Computed values

optB88-vdW//r2SCAN+rVV10 run on a-HfO2 with a surface OH coverage of 6.7 per nm², reaction SiMe3(NHSiMe3) → SiMe3* + NHSiMe3* (with one of the surface's OH pulled off it and onto the Si, so that the unit has no bond to the surface; SiMe3(NHSiMe3) = hexamethyldisilazane), supercell area of 1.19 nm² (remark: not checked against measurements; a product has no bond to the surface, and might desorb; one patch of a glass that a learned potential made) finished: E(adsorbed products) − E(separated reactants) = -1.00 eV
r2SCAN+rVV10 run on TiN(100) (clean surface), reaction RuO4 → RuO3* + O* at a full inhibitor layer of diethyl sulfide (bound by Et2S → C2H5S* + C2H5*; 2.2 per nm²), less one molecule per cell,, supercell area of 1.78 nm² (remark: not checked against measurements; other bonds change too) finished: E(adsorbed products) − E(separated reactants) = -8.06 eV